* tuite (Ca3(PO4)2), Vac_{O} center, site multiplicity 18, Wyckoff letter h, frac. coords 0.16 0.84 0.57: HSE06 (remark: further charges may be stable) (2+/0) defect level above the top of the valence band 3.53 eV, (2+/0) defect level below the bottom of the conduction band 3.95 eV
* alpha-NdB3O6, Nd_{i} center: HSE06 (remark: 4f levels left out) (3+/2+) defect level above the top of the valence band 4.11 eV, (3+/2+) defect level below the bottom of the conduction band 3.27 eV, (0/-) defect level above the top of the valence band 6.20 eV, (0/-) defect level below the bottom of the conduction band 1.18 eV, (-/2-) defect level above the top of the valence band 6.33 eV, (-/2-) defect level below the bottom of the conduction band 1.05 eV